Pd (100) [Fm-3m]/YInO3 (10-10) [P63cm] interface
functional: r2SCAN+rVV10
remark: this method failed a lab check: work of separation
work of separation: 1.62 J/m^2

Cd2SeTe (001) contacted by Pd
functional: r²SCAN
interfacial energy γ: 0.126 J/m^2

Yb (100) [Fm-3m]/WC (10-11) [P-6m2] interface
functional: r2SCAN+rVV10
work of separation: 3.10 J/m^2
minimum atom–atom distance between film and substrate: 2.50 angstrom
contact potential difference: -1.49 eV

P-3m1 Cs2PtC2(10-10) on I-4 Cu2ZnSnS4(100)
functional: r2SCAN+rVV10 with HSE06 band edges
VBM of Cs2PtC2 relative to Cu2ZnSnS4: 1.84 eV
CBM of Cs2PtC2 relative to Cu2ZnSnS4: 2.02 eV

β-Al0.75In0.5Ga0.75O3/β-(Al0.125Ga0.875)2O3 heterostructure, pseudomorphic on β-Al0.5Ga1.5O3(010)
functional: a dielectric-dependent hybrid+SOC
CBM of β-(Al0.125Ga0.875)2O3 relative to β-Al0.75In0.5Ga0.75O3: 0.355 eV
calculated band gap of β-Al0.75In0.5Ga0.75O3: 4.94 eV
calculated band gap of β-(Al0.125Ga0.875)2O3: 5.38 eV

I-42m Cu2WS4(001) on Fd-3m Ge(110), fit 3
functional: r2SCAN+rVV10
work of separation: 0.288 J/m^2
minimum atom–atom distance between film and substrate: 2.48 angstrom
interface dipole (ID): 0.284 eV

Al (100) [Fm-3m]/TiP2S6 (100) [Fdd2] interface
functional: r2SCAN+rVV10
remark: this method failed a lab check: work of separation
work of separation: 0.915 J/m^2

PbPd/Al2O3 gate stack
functional: r²SCAN
remark: a learned potential made the glass
work function Φ of the detached electrode: 3.96 eV
work of separation W_sep without relaxation: 0.239 J/m^2

Fm-3m Au(111) on Pnma BiCuS2(100), fit 2
functional: r2SCAN+rVV10 with HSE06 band edges
remark: this method failed a lab check: a barrier's change between two metals on one substrate
electron barrier height: 0.552 eV
hole barrier height: 0.650 eV

MoTeSe on Bi2Te3
functional: r2SCAN+rVV10 with HSE06 band edges
CBM of MoTeSe relative to Bi2Te3: 0.827 eV

β-In0.25Ga1.75O3/β-In0.5Ga1.5O3 on β-Al0.75In0.5Ga0.75O3(001)
functional: a dielectric-dependent hybrid+SOC
remark: this method failed a lab check: barrier for holes
VBM of β-In0.25Ga1.75O3 relative to β-In0.5Ga1.5O3: -0.0558 eV

Au (110) [Fm-3m]/Rb2SnCl6 (110) [Fm-3m] interface
functional: r2SCAN+rVV10
remark: this method failed a lab check: work of separation
work of separation: 0.292 J/m^2

Fm-3m Pd(111) on R3m InSe(0001)
functional: r2SCAN+rVV10 with HSE06 band edges
remark: this method failed a lab check: a barrier's change between two metals on one substrate
electron barrier height: 0.195 eV
hole barrier height: 0.929 eV

Rh (001) on top of MgF2 (110)
functional: r2SCAN+rVV10
film–substrate separation: 2.11 angstrom

Cmce Bi2TeO6(010) on Fd-3m Si(100)
functional: r2SCAN+rVV10 with HSE06 band edges
VBM of Bi2TeO6 relative to Si: -1.77 eV
CBM of Bi2TeO6 relative to Si: 0.0826 eV

BiGaO3 (001) [Pcca]/MgSiN2 (010) [Pna21] junction
functional: r2SCAN+rVV10 with HSE06 band edges
VBM of BiGaO3 relative to MgSiN2: -0.189 eV
CBM of BiGaO3 relative to MgSiN2: -2.84 eV